Calculated properties

K2PdS2 (Cmc21, No. 36) was studied in revTPSS, where its calculated bandgap equals 1.27 eV.
AgCu2Ru5 (Cm) was studied in DFT (PBEsol), where its formation energy from the elements equals 0.32 eV per atom.
Within PET-OMat-S (machine-learned potential), Sc5Co4Sn (P4/mmm) is found to have a lowest optical-branch frequency at the BZ center (negative for an imaginary mode) of 49.16 cm⁻¹.
Within hybrid DFT (HSE06), In4Al3P5As2 (R3m, No. 160) (uniaxial [11-20] strain of +2%) is found to have a unit-cell parameter c of 69.83 angstrom, a mass per unit volume of 4.128 g/cc, a ⟨dNN⟩ of 2.455 angstrom, a shortest bond length from As to its first coordination sphere of 2.443 angstrom, a distance from arsenic to the furthest atom in its first coordination sphere of 2.641 angstrom and a strain averaged over the two transverse directions of -0.507 %.